DFT results

HSEsol gives a nitrogen substitutional on oxygen (N_O) (site 2 of 6) in orthorhombic MoW2O8 (Amm2, #38) (6.25% N) a D(E) averaged from about 0.4 eV below to about 0.4 eV above EF of 0.132 states/eV per atom.
r2SCAN meta-GGA gives Ca2InBi5 (I4/mmm) a D(E) averaged from about 0.4 eV below to about 0.4 eV above EF of 0.470 states/eV per atom.
HSE06 hybrid DFT gives a neutral Au vacancy (site 2 of 5) in Au12AgZn3 (P4/mmm) (32-atom cell) a D(E) averaged from about 0.4 eV below to about 0.4 eV above EF of 0.232 states/eV per atom.
GGA-PBEsol gives a boron substitutional on nitrogen (B_N) (site 3 of 3) in trigonal Hf3Zr2TiN6 (P-3m1, #164) (1 in 24) a D(E) averaged from about 0.4 eV below to about 0.4 eV above EF of 0.317 states/eV per atom.
GGA-PBEsol gives Ti2AlN (P63/mmc) a D(E) averaged from about 0.4 eV below to about 0.4 eV above EF of 0.439 states/eV per atom.
HSE06 hybrid DFT predicts that Cr substituting for Au in Au3Cu (Pm-3m) (8.33% Cr) has a D(E) averaged from about 0.4 eV below to about 0.4 eV above EF of 0.217 states/eV per atom, a near-EF spin polarization of -2.83 %, a total magnetic moment per cell of 4.424 μB and a largest local spin magnetic moment μ_spin of 4.041 μB.
r2SCAN meta-GGA gives a ruthenium substitutional on aluminum (Ru_Al) in cubic iron monoaluminide (Pm-3m, #221) (1 in 16) (remark: doubtful) a D(E) averaged from about 0.4 eV below to about 0.4 eV above EF of 0.645 states/eV per atom, a near-EF spin polarization of -33.63 %, a total magnetic moment per cell of 14.14 μB and a largest local spin magnetic moment μ_spin of 2.332 μB.
vdW-DF2 predicts that triclinic Zr10Mo10B2C13 (P-1, #2) (close pair) has a D(E) averaged from about 0.4 eV below to about 0.4 eV above EF of 0.464 states/eV per atom.
GGA-PBEsol gives orthorhombic HfNbN2 (Pbcm, #57) a D(E) averaged from about 0.4 eV below to about 0.4 eV above EF of 0.312 states/eV per atom.
r2SCAN meta-GGA gives an yttrium substitutional on lanthanum (Y_La) (next to 1 Sn and 5 Te) in tetragonal La5SnTe4 (I4/m, #87) (1 in 15) a D(E) averaged from about 0.4 eV below to about 0.4 eV above EF of 0.549 states/eV per atom.
r2SCAN meta-GGA gives an antimony substitutional on tin (Sb_Sn) in orthorhombic Mg6Ag5Sn (Immm, #71) (1 in 4) a D(E) averaged from about 0.4 eV below to about 0.4 eV above EF of 0.260 states/eV per atom.
r2SCAN meta-GGA predicts that the neutral nitrogen self-interstitial (N_i) in trigonal Ga2Al4N5P (P3m1, #156) (36-atom cell) has a D(E) averaged from about 0.4 eV below to about 0.4 eV above EF of 0.076 states/eV per atom.
vdW-DF gives an aluminum substitutional on silicon (Al_Si) in tetragonal LaIrSiN (P4/nmm, #129) (1 in 8) a D(E) averaged from about 0.4 eV below to about 0.4 eV above EF of 0.338 states/eV per atom.
vdW-DF-cx gives tetragonal La2Ni4GeP3 (P4mm, #99) a D(E) averaged from about 0.4 eV below to about 0.4 eV above EF of 0.547 states/eV per atom.
rVV10 predicts that As substituting for Te (site 3 of 3) in Hf2Nb2S5Te3 (Pm) (1 in 6) has a D(E) averaged from about 0.4 eV below to about 0.4 eV above EF of 0.473 states/eV per atom.
vdW-DF2 gives Hf3Ge (P1) a D(E) averaged from about 0.4 eV below to about 0.4 eV above EF of 0.879 states/eV per atom.